PBE predicts that MnP2 (space group Pnnm) has a site magnetic moment (max.) of 0.98 μ_B, a μ_0M of 0.29 T, a spin polarization ratio at the Fermi energy (absolute value) of 100 % and an energy of the lowest non-ferromagnetic order relative to the ferromagnetic state of 19 meV per magnetic atom.

r2SCAN+rVV10 predicts that GdPtCu3Zn (space group R3m, No. 160) has a site magnetic moment (max.) of 7.06 μ_B, a μ_0M of 0.00 T, a spin polarization ratio at the Fermi energy (absolute value) of 0.0 % and an energy of the lowest non-ferromagnetic order relative to the ferromagnetic state of -6 meV per magnetic atom.

r2SCAN+U gives titanium dichloride (space group P-3m1, No. 164) a site magnetic moment (max.) of 1.56 μ_B and a μ_0M of 0.00 T.

r2SCAN predicts that Mn3ClF (space group P3m1, No. 156) (remark: the magnetic order is undecided) has a site magnetic moment (max.) of 4.03 μ_B, a μ_0M of 0.67 T, a spin polarization ratio at the Fermi energy (absolute value) of 22 % and an energy of the lowest non-ferromagnetic order relative to the ferromagnetic state of -233 meV per magnetic atom.

r2SCAN predicts that U7Si2P (space group Cm, No. 8) (remark: the magnetic order is undecided) has a site magnetic moment (max.) of 2.36 μ_B, a μ_0M of 0.31 T, a spin polarization ratio at the Fermi energy (absolute value) of 3 % and an energy of the lowest non-ferromagnetic order relative to the ferromagnetic state of 1 meV per magnetic atom.

r2SCAN predicts that Mn3Co6Ge2Te (space group Immm, No. 71) has a site magnetic moment (max.) of 3.39 μ_B, a μ_0M of 1.35 T, a spin polarization ratio at the Fermi energy (absolute value) of 100 % and an energy of the lowest non-ferromagnetic order relative to the ferromagnetic state of 141 meV per magnetic atom.

r2SCAN predicts that ThCo2Si2 (space group I4/mmm) has a site magnetic moment (max.) of 0.82 μ_B, a μ_0M of 0.22 T, a spin polarization ratio at the Fermi energy (absolute value) of 12 % and an energy of the lowest non-ferromagnetic order relative to the ferromagnetic state of 7 meV per magnetic atom.

r2SCAN+U gives Zn2Mn3O8 (space group C2/m, No. 12) (remark: the magnetic order is undecided) a site magnetic moment (max.) of 2.64 μ_B, a μ_0M of 0.79 T and an energy of the lowest non-ferromagnetic order relative to the ferromagnetic state of 0.0 meV per magnetic atom.

r2SCAN+U gives Na2NiIO6 (space group C2, No. 5) (remark: the magnetic order is undecided) a site magnetic moment (max.) of 1.04 μ_B, a μ_0M of 0.10 T and an energy of the lowest non-ferromagnetic order relative to the ferromagnetic state of 0.0 meV per magnetic atom.

r2SCAN+U predicts that potassium vanadium trifluoride (space group Cmc21, No. 36) has a site magnetic moment (max.) of 2.22 μ_B, a μ_0M of 0.00 T and an energy of the lowest non-ferromagnetic order relative to the ferromagnetic state of -73.3 meV per magnetic atom.

r2SCAN+U+rVV10 gives V2OF2 (space group C2/c, No. 15) a site magnetic moment (max.) of 2.13 μ_B, a μ_0M of 0.00 T and an energy of the lowest non-ferromagnetic order relative to the ferromagnetic state of -124 meV per magnetic atom.

PBE gives Rb2Mn7S8 (space group C222, No. 21) a site magnetic moment (max.) of 3.80 μ_B and a μ_0M of 0.45 T.

r2SCAN predicts that Cs3FeO3 (space group P-62m, No. 189) has a site magnetic moment (max.) of 2.26 μ_B and a μ_0M of 0.00 T.

PBEsol predicts that Cu(NO3)2 (space group C2/c) has a site magnetic moment (max.) of 0.50 μ_B, a μ_0M of 0.00 T and an energy of the lowest non-ferromagnetic order relative to the ferromagnetic state of -65 meV per magnetic atom.

r2SCAN gives LiCr4O2N3 (space group R-3m) a site magnetic moment (max.) of 2.37 μ_B, a μ_0M of 0.00 T and an energy of the lowest non-ferromagnetic order relative to the ferromagnetic state of -205 meV per magnetic atom.

r2SCAN+U gives Li3Cr5O8 (space group Pm, No. 6) a site magnetic moment (max.) of 2.97 μ_B, a μ_0M of 0.23 T and an energy of the lowest non-ferromagnetic order relative to the ferromagnetic state of -59 meV per magnetic atom.

r2SCAN+U predicts that Fe2UO6 (space group P-31m, No. 162) has a site magnetic moment (max.) of 3.98 μ_B, a μ_0M of 0.00 T and an energy of the lowest non-ferromagnetic order relative to the ferromagnetic state of -3 meV per magnetic atom.

r2SCAN predicts that Rb4Ni3Cl10 (space group I4/mmm, No. 139) has a site magnetic moment (max.) of 1.55 μ_B, a μ_0M of 0.00 T and an energy of the lowest non-ferromagnetic order relative to the ferromagnetic state of -177 meV per magnetic atom.

r2SCAN gives manganese arsenide (space group F-43m, No. 216) a site magnetic moment (max.) of 3.93 μ_B, a μ_0M of 1.00 T, a spin polarization ratio at the Fermi energy (absolute value) of 100 % and an energy of the lowest non-ferromagnetic order relative to the ferromagnetic state of 64.6 meV per magnetic atom. Experiment gives MnAs (NiAs type, P63/mmc) an ordered moment of 3.4 μB (for Mn). Experiment gives MnAs (P63/mmc) a saturation magnetisation of 1.09 T (extrapolated to 0 K).

r2SCAN gives AuSnF8 (space group C2/m, No. 12) a site magnetic moment (max.) of 0.46 μ_B, a μ_0M of 0.00 T and an energy of the lowest non-ferromagnetic order relative to the ferromagnetic state of -8 meV per magnetic atom.

r2SCAN+rVV10 gives NaLaFe4P4 (space group P4/mmm, No. 123) a site magnetic moment (max.) of 2.21 μ_B, a μ_0M of 0.00 T, a spin polarization ratio at the Fermi energy (absolute value) of 0.0 % and an energy of the lowest non-ferromagnetic order relative to the ferromagnetic state of -82 meV per magnetic atom.

r2SCAN gives MgMnGe (space group P4/nmm) a site magnetic moment (max.) of 3.80 μ_B, a μ_0M of 0.00 T, a spin polarization ratio at the Fermi energy (absolute value) of 0.0 % and an energy of the lowest non-ferromagnetic order relative to the ferromagnetic state of -190 meV per magnetic atom.

r2SCAN+rVV10 gives Cs2MoBr4 (space group P4/mmm, No. 123) a site magnetic moment (max.) of 0.76 μ_B, a μ_0M of 0.00 T and an energy of the lowest non-ferromagnetic order relative to the ferromagnetic state of -136 meV per magnetic atom.

r2SCAN predicts that Mg3Co5Ni4B6 (space group P2) (remark: the magnetic order is undecided) has a site magnetic moment (max.) of 0.31 μ_B, a μ_0M of 0.00 T, a spin polarization ratio at the Fermi energy (absolute value) of 0.0 % and an energy of the lowest non-ferromagnetic order relative to the ferromagnetic state of 0.0 meV per magnetic atom.